- (100) tetragonal Mg6AuGa surface in #139, slab thickness = 9.8 Å: AM05 work function Φ 3.41 eV